A Ga atom (neighbours O at 1.91, 1.97, 2.04, 2.09 and 2.34 Å; H at 1.65 Å; nearest metal Ga at 3.04 Å; 1.65 Å from the defect) at interstitial H (charge -1; as H on metal; nearest metals Ga at 1.7 Å, Ga at 1.9 Å, In at 3.3 Å, Ga at 3.4 Å and Ga at 3.4 Å) in a-InGaO (In:Ga = 1:2) was studied in LAK ΔSCF on r²SCAN geometries (remark: not checked against measurements; a learned potential made the glass; usually not the lowest form at this charge; without the cell's charged background, about 0.2 eV higher per unit of positive charge), where its core-electron binding energy shift ΔCEBE of Ga 2p from the Ga mean in the defect-free film equals -0.25 eV.
A Ga atom (bonded to 3 N at 1.88 to 1.89 Å and 1 F at 2.19 Å; bonded to the added F; 0.9 Å into the GaN from the interface at the Ga face (0001) of GaN) at an N vacancy with added F (charge +2; 1.6 Å into the GaN from the interface at the Ga face (0001) of GaN) in a stack of epitaxial Al0.25Ga0.75N on GaN(0001) with no misfit strain relaxation was studied in r²SCAN ΔSCF on HSE06 geometries (remark: atoms' shifts narrowly missed their lab check; one small model of the interface; the alloy is an ordered stand-in), where its defect-induced shift in the Ga 2p binding energy of the same atom equals 1.54 eV.
Within r²SCAN ΔSCF, a Ga atom (neighbours O at 1.83, 1.83, 1.90 and 1.92 Å; nearest metal In at 3.22 Å; 2.23 Å from the defect) at interstitial H (charge +1; as a hydroxyl; nearest metals Ga at 2.2 Å, Ga at 2.5 Å, In at 2.7 Å, In at 2.8 Å and Ga at 2.8 Å) in amorphous In-Ga oxide (In:Ga = 2:1) (remark: not checked against measurements; a learned potential made the glass; without the cell's charged background, about 0.2 eV higher per unit of positive charge) is found to have a core-electron binding energy shift ΔCEBE of Ga 2p from the Ga mean in the defect-free film of 0.27 eV.
Within LAK ΔSCF on r²SCAN geometries, a Ga atom (with a share of the trapped electrons; neighbours O at 1.85, 1.87 and 1.96 Å; nearest metal Zn at 2.64 Å; 1.7 Å from the defect) at an O vacancy (charge 0; the missing O was bonded to 2 Ga and 1 Zn; nearest metals Zn at 1.6 Å, Ga at 1.7 Å, Ga at 1.7 Å, Ga at 3.2 Å and Ga at 3.7 Å) in a-GaZnO (Ga:Zn = 5:1) (remark: not checked against measurements; a learned potential made the glass) is found to have a core-electron binding energy shift ΔCEBE of Ga 2p from the Ga mean in the defect-free film of 0.04 eV.
A Ga atom (with a share of the trapped electrons; neighbours O at 1.79, 1.97 and 1.99 Å; nearest metal Ga at 2.44 Å; 1.23 Å from the defect) at an O vacancy (charge 0; the missing O was bonded to 2 Ga and 1 Zn; nearest metals Ga at 1.2 Å, Ga at 1.5 Å, Zn at 2.7 Å, Ga at 3.5 Å and Zn at 3.6 Å) in a-GaZnO (Ga:Zn = 2:1) was studied in HSE06 ΔSCF on r²SCAN geometries (remark: not checked against measurements; a learned potential made the glass; includes a lasting rearrangement of the glass), where its core-electron binding energy shift ΔCEBE of Ga 2p from the Ga mean in the defect-free film equals -0.32 eV.
Within LAK ΔSCF on r²SCAN geometries, a Ga atom (with a share of the trapped electrons; neighbours O at 1.91, 1.92 and 1.99 Å; nearest metal Zn at 2.53 Å; 1.58 Å from the defect) at an O vacancy with one H 2.5 Å away (charge -1; as H on metal; the missing O was bonded to 1 Ga and 2 Zn; the metals nearest to the vacant site are Ga at 1.6 Å, Zn at 1.7 Å, Zn at 2.2 Å, Ga at 2.9 Å and Ga at 3.3 Å) in a-GaZnO (Ga:Zn = 1:1) (remark: not checked against measurements; a learned potential made the glass; metals trap two of the electrons; without the cell's charged background, about 0.2 eV higher per unit of positive charge) is found to have a core-electron binding energy shift ΔCEBE of Ga 2p from the Ga mean in the defect-free film of -0.36 eV.
A Ga atom (with a share of the trapped electrons; neighbours O at 1.88, 1.97, 1.97 and 2.19 Å; nearest metal Ga at 2.41 Å; 3.28 Å from the defect) at interstitial H (charge -1; as a hydroxyl; nearest metals Ga at 2.4 Å, Ga at 2.5 Å, Ga at 2.7 Å, Ga at 3.3 Å and Ga at 3.3 Å) in Ga2O3 in the amorphous state was studied in LAK ΔSCF on r²SCAN geometries (remark: not checked against measurements; a learned potential made the glass; metals trap two of the electrons; includes a lasting rearrangement of the glass; without the cell's charged background, about 0.2 eV higher per unit of positive charge), where its core-electron binding energy shift ΔCEBE of Ga 2p from the Ga mean in the defect-free film equals -0.91 eV.
Within LAK ΔSCF on r²SCAN geometries, a Ga atom (neighbours O at 1.82, 1.83, 1.83 and 1.94 Å; nearest metal In at 3.06 Å; 3.17 Å from the defect) at interstitial H (charge +1; as a hydroxyl; nearest metals Ga at 2.5 Å, In at 2.5 Å, Ga at 2.7 Å, In at 2.7 Å and Ga at 3.0 Å) in a-InGaO (In:Ga = 3:1) (remark: not checked against measurements; a learned potential made the glass; includes a lasting rearrangement of the glass; without the cell's charged background, about 0.2 eV higher per unit of positive charge) is found to have a core-electron binding energy shift ΔCEBE of Ga 2p from the Ga mean in the defect-free film of 0.09 eV.
Within HSE06 ΔSCF on r²SCAN geometries, a Ga atom (with a share of the trapped electrons; neighbours O at 1.84, 1.88 and 1.91 Å; nearest metal In at 2.62 Å; 2.62 Å from the defect) at an O vacancy holding one H (charge -1; as H on metal; the missing O was bonded to 3 Ga; nearest metals Ga at 1.8 Å, Ga at 1.8 Å, Ga at 2.6 Å, Ga at 3.4 Å and Ga at 3.5 Å) in a-InGaO (In:Ga = 1:5) (remark: not checked against measurements; a learned potential made the glass; metals trap two of the electrons, and in HSE06 such forms are almost never as stable as charge +1; includes a lasting rearrangement of the glass; without the cell's charged background, about 0.2 eV higher per unit of positive charge) is found to have a core-electron binding energy shift ΔCEBE of Ga 2p from the Ga mean in the defect-free film of -0.28 eV.
Within r²SCAN ΔSCF, a Ga atom (neighbours O at 1.84, 1.87, 1.89 and 2.09 Å; H at 1.77 Å; nearest metal Zn at 2.93 Å; 1.77 Å from the defect) at interstitial H (charge -1; as H on metal; nearest metals Ga at 1.8 Å, In at 1.9 Å, Ga at 3.1 Å, Ga at 3.3 Å and Ga at 3.3 Å) in In-Ga-Zn oxide (amorphous, 1:3:2 metal atomic ratio) (remark: not checked against measurements; a learned potential made the glass; usually not the lowest form at this charge; includes a lasting rearrangement of the glass; without the cell's charged background, about 0.2 eV higher per unit of positive charge) is found to have a core-electron binding energy shift ΔCEBE of Ga 2p from the Ga mean in the defect-free film of 0.02 eV.